Computed values

- SiH₄ adsorbed on a PtSi(011) slab (axes b < a < c), Si-terminated and precovered with 6.3 Cl per nm², in-plane cell area 1.58 nm²: rev-vdW-DF2 Si-H bond length within the adsorbate 1.49 Å